r2SCAN run on orthorhombic Ir3LaNi2 (Amm2), (120)-oriented surface, NSP calculation finished: work function φ = 4.28 eV
r2SCAN run on cubic AlFeRuTa (F-43m), (110)-oriented surface, NSP calculation finished: work function φ = 4.62 eV
r2SCAN run on tetragonal TiP2 (titanium diphosphide) (I4/mcm), (112)-oriented surface finished: work function φ = 4.72 eV
r2SCAN run on hexagonal AuNZr2 (P63/mmc), (10-11)-oriented surface finished: work function φ = 3.84 eV
r2SCAN run on CaScHf3N5 (C2/m), (71-1) surface finished: work function φ = 1.78 eV
r2SCAN run on tetragonal TiW7 (P4/mmm), (113)-oriented surface finished: work function φ = 4.42 eV
r2SCAN run on Y2IrGe6 (Cmce), (110) surface finished: work function φ = 4.01 eV
r2SCAN run on Ta2Ga2C (P-3m1), (0001) surface finished: work function φ = 4.41 eV
r2SCAN+D4 run on monoclinic GeSeU2 (C2/c), (001)-oriented surface finished: work function φ = 3.33 eV
r2SCAN run on Lu2ReAl3 (P63/mmc), (21-30) surface finished: work function φ = 3.71 eV
r2SCAN+rVV10 run on GaCr2O5 (Cmcm), (110) surface finished: work function φ = 5.17 eV
r2SCAN run on tetragonal C3N2TaTi4 (I4/mmm), (001)-oriented surface finished: work function φ = 2.84 eV
r2SCAN run on cubic FeIr2Mg (Fm-3m), (110)-oriented surface finished: work function φ = 4.56 eV
PBEsol run on orthorhombic GaHf (Cmcm), (010)-oriented surface finished: work function φ = 3.36 eV
r2SCAN run on orthorhombic Al4Au3Pd3Zn2 (Immm), (100)-oriented surface finished: work function φ = 4.82 eV
r2SCAN run on Th2O2S (P-3m1), (01-15) surface finished: work function φ = 1.95 eV